Simulation summary

alpha-alumina [R$\bar{3}$c, #167], O-Cl pair (O$_{i}$–Cl$_{O}$), charge 0, spin 1/2, about C1 symmetry, nucleus: Al with 7 O at 1.86 to 2.17 Å, 1.86 Å from the atom with the most spin; PBEsol on HSE06 geometries (remark: this charge is never the stable one); quadrupole coupling eQVzz/h of ²⁷Al 1.30 MHz; net spin on the atom (in its Voronoi cell) -0.004 electrons